AgSeO2F (P2_1/m); HSE06 hybrid DFT; average distance from the Ag site to its 7 nearest neighbors: 2.647 Å